Calculated properties

When the step H$_{2}$O* + Br* → HBr* + OH* on the Si-terminated (112) facet of the tetragonal phase of MoSi$_{2}$ is calculated with harmonic transition-state theory on rev-vdW-DF2 (remark: this method missed its lab check on barriers; a lower minimum lies just before the saddle), the log10 k$_{fwd}$ (s⁻¹ per site, unit coverages) at 200 °C is 10.2, the log10 k$_{fwd}$ (s⁻¹ per site, unit coverages) at 300 °C is 10.4 and the log10 k$_{fwd}$ (s⁻¹ per site, unit coverages) at 400 °C is 10.5.
When the reaction cymene* → cyclo[C(CH(CH2)(CH3))CHCHC(CH3)CHCH]* + H* on Ru(10-15) (cymene: p-cymene) is calculated with harmonic transition-state theory on RPBE//rev-vdW-DF2, the log₁₀ of the forward rate constant k$_{f}$ (s⁻¹) at 200 °C is 9.1, the log₁₀ of the forward rate constant k$_{f}$ (s⁻¹) at 300 °C is 9.8, the log₁₀ of the forward rate constant k$_{f}$ (s⁻¹) at 400 °C is 10.3, the log₁₀(k_−1/s⁻¹), reverse step, per site with θ = 1 for each reacting adsorbate, T = 300 °C is 4.9 and the log₁₀ of the surface reaction probability per collision from the gas phase at 300 °C is -4.1.
When the reaction RhCl(PF3)2* → RhCl(PF3)* + PF3* on Si-terminated MnP-type RhSi(011) (axes b < a < c) is calculated with harmonic transition-state theory on optB88-vdW//rev-vdW-DF2 (remark: the same calculation in rev-vdW-DF2 missed its lab check on barriers; it probably has a faster way to split), the log₁₀ of the forward rate constant k$_{f}$ (s⁻¹) at 200 °C is 4.1, the log₁₀ of the forward rate constant k$_{f}$ (s⁻¹) at 300 °C is 5.5, the log₁₀ of the forward rate constant k$_{f}$ (s⁻¹) at 400 °C is 6.5, the log₁₀(k_−1/s⁻¹), reverse step, per site with θ = 1 for each reacting adsorbate, T = 300 °C is 6.9 and the log₁₀ of the surface reaction probability per collision from the gas phase at 300 °C is 0.0.
When the surface reaction CH$_{2}$CH$_{2}$I_ads → CH$_{2}$ICH_ads + H_ads on single-crystal W(110) is calculated with harmonic transition-state theory on rev-vdW-DF2 (remark: this method missed its lab check on barriers; the path may rise further; only an estimate, as no saddle converged), the log₁₀ of the forward rate constant k$_{f}$ (s⁻¹) at 200 °C is 11.8, the log₁₀ of the forward rate constant k$_{f}$ (s⁻¹) at 300 °C is 12.1, the log₁₀ of the forward rate constant k$_{f}$ (s⁻¹) at 400 °C is 12.4 and the log₁₀(k_−1/s⁻¹), reverse step, per site with θ = 1 for each reacting adsorbate, T = 300 °C is 8.8.
We ran harmonic transition-state theory on optB88-vdW//rev-vdW-DF2 on the reaction CH$_{3}$C(CH)N* + O* → CH$_{2}$C(CH)N* + OH* on the Mo(111) surface (remark: the same calculation in rev-vdW-DF2 missed its lab check on barriers) and found that its log10 k$_{fwd}$ (s⁻¹ per site, unit coverages) at 200 °C is 1.3, its log10 k$_{fwd}$ (s⁻¹ per site, unit coverages) at 300 °C is 3.2, its log10 k$_{fwd}$ (s⁻¹ per site, unit coverages) at 400 °C is 4.6 and its log₁₀(k_−1/s⁻¹), reverse step, per site with θ = 1 for each reacting adsorbate, T = 300 °C is 9.7.
We ran harmonic transition-state theory on r2SCAN+rVV10//rev-vdW-DF2 on the step in which adsorbed N$_{2}$H$_{4}$ and adsorbed I react to give adsorbed NH$_{2}$NH and adsorbed HI on N/Ti-terminated TiN(100) (remark: the same calculation in rev-vdW-DF2 missed its lab check on barriers; a lower minimum lies just before the saddle) and found that its log10 k$_{fwd}$ (s⁻¹ per site, unit coverages) at 200 °C is -3.1, its log10 k$_{fwd}$ (s⁻¹ per site, unit coverages) at 300 °C is -0.1 and its log10 k$_{fwd}$ (s⁻¹ per site, unit coverages) at 400 °C is 2.0.
We ran harmonic transition-state theory on r2SCAN+rVV10//rev-vdW-DF2 on the reaction SiH2OCH3* → SiHOCH3* + H* on Si-terminated ZrSi2(021) (axes c < a < b) (remark: the same calculation in rev-vdW-DF2 missed its lab check on barriers) and found that its log₁₀ of the forward rate constant k$_{f}$ (s⁻¹) at 200 °C is 7.4, its log₁₀ of the forward rate constant k$_{f}$ (s⁻¹) at 300 °C is 8.3, its log₁₀ of the forward rate constant k$_{f}$ (s⁻¹) at 400 °C is 8.9 and its log₁₀(k_−1/s⁻¹), reverse step, per site with θ = 1 for each reacting adsorbate, T = 300 °C is 7.1.
When the reaction cyclo[C(CHCH2)CCCHCH]* → cyclo[C(CHCH)CCCHCH]* + H* on Si-terminated NiSi2(111) is calculated with harmonic transition-state theory on r2SCAN+rVV10//rev-vdW-DF2 (remark: the same calculation in rev-vdW-DF2 missed its lab check on barriers), the log₁₀ of the forward rate constant k$_{f}$ (s⁻¹) at 200 °C is 1.1, the log₁₀ of the forward rate constant k$_{f}$ (s⁻¹) at 300 °C is 3.3, the log₁₀ of the forward rate constant k$_{f}$ (s⁻¹) at 400 °C is 4.9 and the log₁₀(k_−1/s⁻¹), reverse step, per site with θ = 1 for each reacting adsorbate, T = 300 °C is 3.5.
When the reaction ScCp2Cl* + Al(C2H5)2* → ScCp2* + Al(C2H5)2Cl* on Al/Sc-terminated Al3Sc(111) is calculated with harmonic transition-state theory on RPBE//rev-vdW-DF2 (remark: the path may rise further; only an estimate, as no saddle converged), the log10 k$_{fwd}$ (s⁻¹ per site, unit coverages) at 200 °C is -1.4, the log10 k$_{fwd}$ (s⁻¹ per site, unit coverages) at 300 °C is 0.8, the log10 k$_{fwd}$ (s⁻¹ per site, unit coverages) at 400 °C is 2.3 and the log₁₀(k_−1/s⁻¹), reverse step, per site with θ = 1 for each reacting adsorbate, T = 300 °C is 5.4.
We ran harmonic transition-state theory on r2SCAN+rVV10//rev-vdW-DF2 on the reaction Ru(chd)(CO)3* → Ru(CO)3* + chd* on Ru/Si-terminated CsCl-type RuSi(110) (chd: 1,3-cyclohexadiene) (remark: the same calculation in rev-vdW-DF2 missed its lab check on barriers; the path may rise further; only an estimate, as no saddle converged) and found that its log₁₀ of the forward rate constant k$_{f}$ (s⁻¹) at 200 °C is 10.1, its log₁₀ of the forward rate constant k$_{f}$ (s⁻¹) at 300 °C is 10.5, its log₁₀ of the forward rate constant k$_{f}$ (s⁻¹) at 400 °C is 10.8, its log₁₀(k_−1/s⁻¹), reverse step, per site with θ = 1 for each reacting adsorbate, T = 300 °C is -7.3 and its log₁₀ of the surface reaction probability per collision from the gas phase at 300 °C is -0.7.
When the elementary step CO* -> C* + O* on the Pt(111) surface is calculated with harmonic transition-state theory on r2SCAN+rVV10//rev-vdW-DF2 (remark: the same calculation in rev-vdW-DF2 missed its lab check on barriers), the log₁₀ of the forward rate constant k$_{f}$ (s⁻¹) at 200 °C is -24.9, the log₁₀ of the forward rate constant k$_{f}$ (s⁻¹) at 300 °C is -18.4, the log₁₀ of the forward rate constant k$_{f}$ (s⁻¹) at 400 °C is -13.8, the log₁₀(k_−1/s⁻¹), reverse step, per site with θ = 1 for each reacting adsorbate, T = 300 °C is -4.8 and the log₁₀ of the surface reaction probability per collision from the gas phase at 300 °C is -16.2.
When CNC(CH3)(O)NC* → CNC(CH3)NC* + O* on Ni(111) is calculated with harmonic transition-state theory on optB88-vdW//rev-vdW-DF2 (remark: the same calculation in rev-vdW-DF2 missed its lab check on barriers), the log₁₀ of the forward rate constant k$_{f}$ (s⁻¹) at 200 °C is 10.7, the log₁₀ of the forward rate constant k$_{f}$ (s⁻¹) at 300 °C is 11.0, the log₁₀ of the forward rate constant k$_{f}$ (s⁻¹) at 400 °C is 11.2 and the log₁₀(k_−1/s⁻¹), reverse step, per site with θ = 1 for each reacting adsorbate, T = 300 °C is -1.2.